Computed values

DFT-r2SCAN gives rhombohedral yttrium orthoferrite (R-3c) an E_form of -2.7 eV per atom.

MACE-MPA-0 (machine-learned potential) gives ZnBiP (I212121) a softest optical mode frequency at q = 0 (negative if unstable) of 32.66 cm-1.